Calculations on a (116)-oriented Ca2PrZn surface in I4/mmm with r2SCAN+rVV10 yield a work function of 3.02 eV. Calculations on a (0001)-oriented RbCd4As3 surface in R-3m with DFT (r2SCAN) yield a work function of 1.21 eV. Calculations on a (201)-oriented Nb3Al2 surface in P4/mbm with DFT (r2SCAN) yield a work function of 4.47 eV. When TaSi2 (P6222) is measured, the work function is 4.71 eV (298 K). Calculations on a (10-10)-oriented C40 TaSi2 surface with DFT (r2SCAN) yield a work function of 4.02 eV.